r2SCAN+SOC gives free holes in Ba3S5Si (space group Pnma, no. 62) a Seebeck coefficient at 900 K (doping 1e+18 per cm³) of 794 μV/K, a Seebeck coefficient at 900 K (doping 1e+19 per cm³) of 596 μV/K, a Seebeck coefficient at 900 K (doping 1e+20 per cm³) of 398 μV/K and a Seebeck coefficient at 900 K (doping 1e+21 per cm³) of 198 μV/K.
r2SCAN+SOC gives holes in LiY(CN2)2 (space group Pbcn) a Seebeck coefficient at 900 K (doping 1e+18 per cm³) of 797 μV/K, a Seebeck coefficient at 900 K (doping 1e+19 per cm³) of 599 μV/K, a Seebeck coefficient at 900 K (doping 1e+20 per cm³) of 401 μV/K and a Seebeck coefficient at 900 K (doping 1e+21 per cm³) of 212 μV/K.
HSE06 predicts that free holes in ClPrTe (space group P4/nmm, no. 129) has a Seebeck coefficient at 900 K (doping 1e+18 per cm³) of 614 μV/K, a Seebeck coefficient at 900 K (doping 1e+19 per cm³) of 444 μV/K, a Seebeck coefficient at 900 K (doping 1e+20 per cm³) of 250 μV/K and a Seebeck coefficient at 900 K (doping 1e+21 per cm³) of 101 μV/K.
r2SCAN+SOC gives free holes in bismuth magnesium indium oxide BiMg2InO6 (space group R3, no. 146) a Seebeck coefficient at 900 K (doping 1e+18 per cm³) of 881 μV/K, a Seebeck coefficient at 900 K (doping 1e+19 per cm³) of 683 μV/K, a Seebeck coefficient at 900 K (doping 1e+20 per cm³) of 485 μV/K and a Seebeck coefficient at 900 K (doping 1e+21 per cm³) of 287 μV/K.